{"formula": "ordered In₀.₆₂₅Ga₀.₃₇₅P₀.₃₇₅As₀.₆₂₅", "sg": "Pmm2", "case": "neutral As on the In site (next to 2 As and 2 P), 32-atom cell", "xc": "TASK", "theoretical largest E_g near the Fermi energy [eV]": 0.416, "theoretical electronic gap between occupied and empty levels [eV]": 0.416}
{"formula": "Au2 Cl5 K8 Te1", "sg": "Cmmm", "case": "far pair", "xc": "M11", "remark": "doubtful", "theoretical largest E_g near the Fermi energy [eV]": 5.163, "theoretical electronic gap between occupied and empty levels [eV]": 5.163}
{"formula": "Mn1 O4 Ti1", "sg": "P2₁/c", "case": "neutral Ti on the Mn site, 36-atom cell", "xc": "HSE06", "theoretical largest E_g near the Fermi energy [eV]": 2.162, "theoretical electronic gap between occupied and empty levels [eV]": 2.162, "total magnetic moment per cell [μB]": 3, "largest local spin magnetic moment μ_spin [μB]": 2.703}
{"formula": "Fr3 I1 O1", "sg": "P6₃/mmc", "xc": "r2SCAN0", "theoretical largest E_g near the Fermi energy [eV]": 3.292, "theoretical electronic gap between occupied and empty levels [eV]": 3.292}